First-principles data

RhNaF6 (space group R-3), (0001) in-plane biaxial strain of -1.6%; AM05; density of states within about 0.2 eV of the Fermi level 0.884 states/eV per atom; spin polarisation near the Fermi level -99.95 %; largest spin moment on one atom 1.115 μB
TaCoSi (space group Cmcm); HSE06; density of states within about 0.2 eV of the Fermi level 0.348 states/eV per atom
AlTiC2 (space group P4/mmm); PBEsol; density of states within about 0.2 eV of the Fermi level 0.518 states/eV per atom; mean Fermi velocity 4.342 10⁵ m/s; shear modulus (Hill average) 110.4 GPa; Young's modulus (Hill average) 284.8 GPa; elastic constant C11 392.4 GPa; elastic constant C12 173.9 GPa
Ti2Ru3Al (space group P4/mmm); PBEsol; density of states within about 0.2 eV of the Fermi level 0.434 states/eV per atom; Drude plasma energy (mean over directions) 4.972 eV; Drude plasma energy (in the basal plane) 5.013 eV; Drude plasma energy (along c) 4.890 eV; resistivity times mean free path, ρλ (mean over directions) 11.67 10⁻¹⁶ Ω m²; resistivity times mean free path, ρλ (in the basal plane) 13.36 10⁻¹⁶ Ω m²
GaTi2N (space group R-3m); r2SCAN+rVV10; density of states within about 0.2 eV of the Fermi level 0.395 states/eV per atom; mean Fermi velocity 3.626 10⁵ m/s
anti-ThCr2Si2-type BiLa2O2, [001], [100] shear strain component = +1.12%; mBEEF; density of states within about 0.2 eV of the Fermi level 0.153 states/eV per atom
ordered Sn0.2Ge0.8 (space group R3m), under uniaxial strain of +1.6% in the [0001] direction, other dimensions fixed; PBEsol; density of states within about 0.2 eV of the Fermi level 0.065 states/eV per atom; energy relative to the unstrained cell 2.422 meV/atom; uniaxial stress, positive in tension 1.842 GPa
Sn2AgTe3 (space group Immm); r2SCAN; density of states within about 0.2 eV of the Fermi level 0.366 states/eV per atom
Ru3W (space group Pm-3m); WC; density of states within about 0.2 eV of the Fermi level 0.884 states/eV per atom; mean Fermi velocity 4.973 10⁵ m/s
tantalum nitride (TaN) (space group P-62m), (0001) in-plane biaxial strain of +0.8%; r2SCAN+D3(BJ)+SOC; density of states within about 0.2 eV of the Fermi level 0.088 states/eV per atom; energy relative to the unstrained cell 3.211 meV/atom; mean in-plane stress, positive in tension 5.686 GPa
AlGa2Zr6 (space group P-62m); SCAN; density of states within about 0.2 eV of the Fermi level 1.145 states/eV per atom
Cu4AgLi5 (space group Cmmm), under uniaxial strain of -2.25% in the [100] direction, other dimensions fixed; LDA; density of states within about 0.2 eV of the Fermi level 0.292 states/eV per atom
AlHf4N4 (space group I4/m), at 4 GPa; HSE06; density of states within about 0.2 eV of the Fermi level 0.340 states/eV per atom
SnAg2H6 (space group Fm-3m); AM05; density of states within about 0.2 eV of the Fermi level 0.175 states/eV per atom
PdNi3C (space group Pm-3m); HISS; density of states within about 0.2 eV of the Fermi level 0.373 states/eV per atom
AlCd4 (space group Immm); SCAN (remark: doubtful); density of states within about 0.2 eV of the Fermi level 0.311 states/eV per atom